DFT results

[RPBE//rev-vdW-DF2] Mo(C₆H₆) adsorbed on the Si-terminated (112) surface of tetragonal MoSi₂ (remark: the same calculation in rev-vdW-DF2 missed its lab check): formation energy (against Mo(s), CH4(g) and H2(g)) = 6.07 eV
[rev-vdW-DF2] CH3CH2CH2C adsorbed on Ru(10-11) (remark: this method missed its lab check): formation energy (against CH4(g) and H2(g)) = 1.49 eV
[rev-vdW-DF2] P adatom on Mo(110) (remark: this method missed its lab check): formation energy (against PH3(g) and H2(g)) = -2.44 eV
[HISS] N occupying the oxygen site in underdense a-InGaZnO₄ (ρ = 5.24 g cm⁻³), at an O site originally bonded to Ga at 1.86 Å, Ga at 1.90 Å, Zn at 2.03 Å, Zn at 2.27 Å, Fermi level at the conduction band minimum, against ½N2 and ½O2 (remark: a learned potential made the glass; not checked against measurements, and a related check on crystals missed; a single hole may be bound too weakly; one site in one model): formation energy (charge 0) = 4.76 eV
[DD-PBE0] amorphous indium gallium zinc oxide (In:Ga:Zn = 4:1:1 in atomic ratio) with interstitial oxygen, at a site where it rests at charge 0 as a peroxide ion, with O bonded to In at 2.12 Å, Ga at 2.18 Å, and O bonded to Zn at 1.97 Å, In at 2.12 Å, Fermi level at the conduction band minimum, against ½O2 (remark: a learned potential made the glass; not checked against measurements, and a related check on crystals missed; a single hole may be bound too weakly; one site in one model; includes a lasting rearrangement of the glass; a lower form of another sort isn't counted): formation energy (charge -1) = -0.11 eV
[rev-vdW-DF2] CCHCHC(C)CC adsorbed on the Ir(211) surface (remark: this method missed its lab check): formation energy (against CH4(g) and H2(g)) = 7.93 eV
[optB88-vdW//rev-vdW-DF2] CH2OH adsorbed on Rh(111) precovered with 9.9 CO per nm², 1.01 nm² cell (remark: the same calculation in rev-vdW-DF2 missed its lab check on clean surfaces): formation energy (against CH4(g), H2O(g) and H2(g)) = 1.25 eV, change in adsorption energy from the clean surface (positive if weaker) = 0.38 eV
[rev-vdW-DF2] AlHCp adsorbed on Al/Co-terminated CoAl(110) (remark: this method missed its lab check): formation energy (against Al(s), CH4(g) and H2(g)) = 3.36 eV